Simulation summary

* Y3O3S (R-3), holes: HSE06 + SOC highest power factor normalised by the relaxation time at room temperature 21 ×10¹⁰ W/(m K² s), highest power factor normalised by the relaxation time at 600 K 25 ×10¹⁰ W/(m K² s), highest power factor normalised by the relaxation time at 900 K 26 ×10¹⁰ W/(m K² s)
* orthorhombic palladium disulfide, valence-band holes: r²SCAN + SOC (remark: The undoped crystal's own electrons and holes change the coefficient by 10 μV/K or more up to 10¹⁹ per cm³ at 300 K, up to 10²⁰ at 600 K and up to 10²⁰ at 900 K, and the second set's often at heavier doping and lower temperature too. Those values, of which some even have their sign reversed, hang on the gap, and on giving electrons and holes the same relaxation time. r2SCAN usually makes a gap too narrow. HSE06 gives these bands a gap of 0.86 eV) highest power factor normalised by the relaxation time at room temperature 5.6 ×10¹⁰ W/(m K² s), highest power factor normalised by the relaxation time at 600 K 13 ×10¹⁰ W/(m K² s), highest power factor normalised by the relaxation time at 900 K 21 ×10¹⁰ W/(m K² s)
* Ag3SbS4 (I-42m), electrons: r²SCAN + SOC (remark: The undoped crystal's own electrons and holes change the coefficient by 10 μV/K or more up to 10¹⁸ per cm³ at 600 K and up to 10¹⁹ at 900 K, and the second set's often at heavier doping and lower temperature too. Those values hang on the gap, and on giving electrons and holes the same relaxation time. r2SCAN usually makes a gap too narrow. HSE06 gives these bands a gap of 1.16 eV) highest power factor normalised by the relaxation time at room temperature 1.3 ×10¹⁰ W/(m K² s), highest power factor normalised by the relaxation time at 600 K 6.3 ×10¹⁰ W/(m K² s), highest power factor normalised by the relaxation time at 900 K 15 ×10¹⁰ W/(m K² s)
* platinum diarsenide (Pa-3, cubic), conduction electrons: HSE06 + SOC maximum power factor divided by relaxation time at room temperature with a Seebeck coefficient magnitude of at least 100 μV/K 5.5 ×10¹⁰ W/(m K² s), maximum power factor divided by relaxation time at 600 K with a Seebeck coefficient magnitude of at least 100 μV/K 24 ×10¹⁰ W/(m K² s)
* BaYCuSe3 (Cmcm), holes: HSE06 + SOC maximum power factor divided by relaxation time at room temperature with a Seebeck coefficient magnitude of at least 100 μV/K 5.1 ×10¹⁰ W/(m K² s)
* copper(I) dicyanamide (Cmcm, orthorhombic), conduction electrons: HSE06 + SOC highest power factor normalised by the relaxation time at room temperature 7.2 ×10¹⁰ W/(m K² s), highest power factor normalised by the relaxation time at 600 K 22 ×10¹⁰ W/(m K² s), highest power factor normalised by the relaxation time at 900 K 43 ×10¹⁰ W/(m K² s)
* niobium(IV) oxide (P2_1/c, monoclinic), conduction electrons: HSE06 + SOC highest power factor normalised by the relaxation time at room temperature 12 ×10¹⁰ W/(m K² s), highest power factor normalised by the relaxation time at 600 K 38 ×10¹⁰ W/(m K² s), highest power factor normalised by the relaxation time at 900 K 67 ×10¹⁰ W/(m K² s)
* Rb2AgAsS4 (P-1), electrons: r²SCAN + SOC maximum power factor divided by relaxation time at room temperature with a Seebeck coefficient magnitude of at least 100 μV/K 4.1 ×10¹⁰ W/(m K² s)
* Tl2C2O4 (P21/c), electrons: HSE06 + SOC highest power factor normalised by the relaxation time at room temperature 13 ×10¹⁰ W/(m K² s), highest power factor normalised by the relaxation time at 600 K 30 ×10¹⁰ W/(m K² s), highest power factor normalised by the relaxation time at 900 K 40 ×10¹⁰ W/(m K² s)
* AgMg2AlTe4 (I-42m, tetragonal), valence-band holes: r²SCAN + SOC maximum power factor divided by relaxation time at room temperature with a Seebeck coefficient magnitude of at least 100 μV/K 8.1 ×10¹⁰ W/(m K² s)
* GeRuS (Pmn21), electrons: r²SCAN + SOC (remark: The undoped crystal's own electrons and holes change the coefficient by 10 μV/K or more up to 10¹⁸ per cm³ at 600 K and up to 10¹⁹ at 900 K, and the second set's often at heavier doping and lower temperature too. Those values hang on the gap, and on giving electrons and holes the same relaxation time. r2SCAN usually makes a gap too narrow. HSE06 gives these bands a gap of 1.34 eV) maximum power factor divided by relaxation time at room temperature with a Seebeck coefficient magnitude of at least 100 μV/K 12 ×10¹⁰ W/(m K² s)
* BaMg2Ti2O7 (Imm2, orthorhombic), conduction electrons: r²SCAN + SOC highest power factor normalised by the relaxation time at room temperature 15 ×10¹⁰ W/(m K² s), highest power factor normalised by the relaxation time at 600 K 27 ×10¹⁰ W/(m K² s), highest power factor normalised by the relaxation time at 900 K 36 ×10¹⁰ W/(m K² s)